First-principles data

compound	symmetry	functional	result
Rb2Bi2Cl5F3	Amm2	r²SCAN	electronic dielectric constant 3.41
Sc$_{2}$O$_{2}$Se	P6$_{3}$/mmc	r²SCAN	electronic dielectric constant 6.43; lowest Γ-point optical vibrational wavenumber 99 1/cm; highest zone-centre vibrational frequency including the LO shift 629 1/cm
CsScV$_{2}$O$_{7}$	R3m	r²SCAN	electronic dielectric constant 3.41; wavenumber of the softest optical phonon 21 1/cm; highest zone-centre vibrational frequency including the LO shift 996 1/cm; spectral width with ε′ < 0 between 770 and 1250 cm⁻¹ 101 1/cm
Hf(CN$_{2}$)$_{2}$	C2/c	r²SCAN	electronic dielectric constant 4.22